Calculated properties

Within DFT (r2SCAN), interstitial O in Pt in Fm-3m (under 1 bar each of H2O and H2, if no compound forms) (remark: this method missed its lab check on heats of solution; run without spin, though r2SCAN would give the crystal moments) is found to have a log₁₀ solubility of O (O/host atomic ratio) at 100 °C of -52.9, a log₁₀ solubility of O (O/host atomic ratio) at 400 °C of -30.2 and a log₁₀ solubility of O (O/host atomic ratio) at 800 °C of -19.5. Within rev-vdW-DF2, an ordered monolayer of the phosphonic acid C8H19O3P (R-PO(OH)2 → RPO3H* + ½ H2, R = octyl) on bare Cu(100) surface (remark: not checked against measurements; a small difference, which magnifies errors; at one density or more, a proton has passed between the heads, so the equation gives their average form) is found to have a ΔE_rxn per additional molecule for a coverage change from 4.51 to 5.26 nm⁻² (exothermic if negative) of -2.1 eV. Within CCSD(T)//ωB97X-D3(BJ), electron-induced heterolytic cleavage of gas-phase PdI into the Pd cation and the I anion (remark: not checked against measurements) is found to have a thermochemical threshold at 0 K of 7.33 eV. Within LDA on r2SCAN+rVV10 geometries, a shorted capacitor of wurtzite AlN (0001) between Ti(0001) electrodes (8 cation planes thick, hcp Ti strained to fit the film, single domain) (remark: not checked against measurements; the electrode is strained by up to 5.9%; an interface reacted) is found to have an out-of-plane electric field Ez inside the film (negative if antiparallel to P) of 5.5 MV/cm. the bcc-Mo asymmetric 52.2° Σ75 (3 4̄ 0)/(2 1̄1 10) grain boundary with Cl impurities (most stable arrangement found, 2.69 solute atoms per nm²) was studied in DFT (r2SCAN) (remark: not checked against measurements; the solute changed the boundary's structure), where its ΔE_seg averaged per solute atom, reference most stable site in bulk Mo (negative = bound) equals -3.20 eV. The reaction H* + Cl* → HCl(g) (recombinative desorption) at the two atoms of one dimer (Ge-H and Sn-Cl) on otherwise clean germanium (001)-(2×1) surface (cell cross-section 2.56 nm² parallel to the surface) was studied in transition-state theory on RPBE//r2SCAN+rVV10 (remark: r2SCAN+rVV10 missed its lab check on barriers; the products lie above the transition state; the reference surface relaxed to a lower form), where its base-10 logarithm of the barrier-crossing rate constant in s⁻¹ at 300 °C equals 1.2, its base-10 logarithm of the barrier-crossing rate constant in s⁻¹ at 400 °C equals 2.9 and its base-10 logarithm of the barrier-crossing rate constant in s⁻¹ at 500 °C equals 4.3. Within DFT (r2SCAN), an unsupported (100) film with a thickness of 1.71 nm, made of cubic Rh in Fm3̄m, no. 225 (9 atomic layers thick, [011] transport direction, T = 300 K) (remark: not checked against measurements) is found to have a Sharvin conductance per unit width of 38.4 G₀/nm, a ballistic conductance normalised to cross-sectional area of 1.74 ×10¹⁵ S/m², a specific ballistic conductance (G/A) divided by its bulk value of 0.751 and a ratio of electrical conductivity to that of the bulk for a common constant relaxation time of 0.596. the aqueous half-reaction [CrO3F2]²⁻ + H2O + 3 H⁺ + 3 e⁻ ⇌ [CrF2(OH)3(H2O)]²⁻ was studied in PBE0-D3(BJ)/SMD//B3LYP-D4 with 12 explicit outer waters (remark: the method's mean absolute error on like measurements is 0.19 V), where its E°_red (vs. SHE) equals 1.53 V. gaseous Pt(OAc)2 was studied in PBE0-D3(BJ), where its r(Pt-O) between the central atom and the ligand equals 2.034 Å, its intrinsic atomic orbital partial charge on the central platinum equals 0.77 e and its net Bader charge on the Pt center equals 0.91 e. Within DFT (r2SCAN), a hydrogen interstitial defect adjacent to a hydrogen interstitial defect in cubic CaF₂ (charge 0, atom: F with 4 Ca at 2.33 to 2.39 Å, 2.0 Å from the defect) is found to have a ground-state Bader charge of F of -0.84 e and a Bader charge difference Δq of F (defective minus pristine crystal) of 0.01 e. antipolar orthorhombic (Pbca) ZrO2 with Sc on 6.25% of the cation sites and compensating vacancies on 1.56% of the O sites (clamped to the polar phase's (001) plane at -3% biaxial strain, in its own lowest orientation, one quasi-random Zr30Sc2O63 cell) was studied in r2SCAN+rVV10 (remark: not checked against measurements), where its calculated band gap (counting any defect levels) equals 3.85 eV. An In atom (bonded to 4 O; 3.92 Å from the defect) at interstitial H (charge +1; as a hydroxyl; nearest metals In at 2.5 Å, In at 2.7 Å, In at 2.7 Å, In at 2.7 Å and Zn at 2.7 Å) in In-Ga-Zn oxide (amorphous, 2:2:1 metal atomic ratio) was studied in DFT (r2SCAN) (remark: such values missed their lab check, which had only other elements; a learned potential made the glass; includes a lasting rearrangement of the glass), where its indium-115 quadrupolar coupling C_Q equals -322 MHz and its ηQ equals 0.66.